Computed values

Crystal & Space group & Method & Result \\
\hline
Ga$_2$InAuLa & Imm2, No. 44 & MS0 & calculated band gap 0.00 eV \\
SiCO4 & C2221 & r2SCAN & bulk modulus B$_0$ 61 GPa \\